AgGaSeS (Cc)
functional: Boltzmann equation in r²SCAN+rVV10
fraction of the phonon thermal conductivity carried by interband tunneling at 300 K (r2SCAN BTE): 19.57 %
lattice thermal conductivity anisotropy ratio κ$_{max}$/κ$_{min}$ at 300 K (BTE, r2SCAN): 1.24
lowest directional κ$_{L}$ at 300 K (r2SCAN, phonon BTE): 0.56 W/(m·K)
mean relative phonon linewidth at 300 K (BTE, r2SCAN): 4.52 %
directionally averaged lattice thermal conductivity κ$_{L}$ at 300 K from the r2SCAN phonon BTE: 0.62 W/(m·K)

Sr$_{3}$ZnON$_{2}$ (P4/mmm)
functional: Boltzmann equation in r²SCAN
fraction of the phonon thermal conductivity carried by interband tunneling at 300 K (r2SCAN BTE): 4.10 %
lattice thermal conductivity anisotropy ratio κ$_{max}$/κ$_{min}$ at 300 K (BTE, r2SCAN): 1.03
lowest directional κ$_{L}$ at 300 K (r2SCAN, phonon BTE): 5.43 W/(m·K)
mean relative phonon linewidth at 300 K (BTE, r2SCAN): 3.01 %
directionally averaged lattice thermal conductivity κ$_{L}$ at 300 K from the r2SCAN phonon BTE: 5.54 W/(m·K)

SrAs$_{2}$O$_{6}$ (P6$_{3}$/mcm)
functional: Boltzmann equation in r²SCAN
fraction of the phonon thermal conductivity carried by interband tunneling at 300 K (r2SCAN BTE): 2.36 %
lattice thermal conductivity anisotropy ratio κ$_{max}$/κ$_{min}$ at 300 K (BTE, r2SCAN): 2.30
lowest directional κ$_{L}$ at 300 K (r2SCAN, phonon BTE): 8.18 W/(m·K)
mean relative phonon linewidth at 300 K (BTE, r2SCAN): 0.91 %
average lattice thermal conductivity at 300 K (r2SCAN): 15.29 W/(m·K)

Nd2PbO (P4/nmm)
functional: Boltzmann equation in r²SCAN
fraction of the phonon thermal conductivity carried by interband tunneling at 300 K (r2SCAN BTE): 0.99 %
mean relative phonon linewidth at 300 K (BTE, r2SCAN): 0.59 %